* Zr(N(CH3)2)2Cp adsorbed on Si-terminated ZrSi2(021) (axes c < a < b): rev-vdW-DF2 smallest bond length between Zr of the adsorbate and Si of the surface 2.86 Å, shortest Zr(adsorbate)–Zr(surface) bond length 3.39 Å, smallest bond length between N of the adsorbate and Zr of the surface 2.44 Å, d_Zr–N of the adsorbed species 2.30 Å, r_max(C–N), adsorbate-internal bonds 1.48 Å, r_max(Zr–C), adsorbate-internal bonds 2.56 Å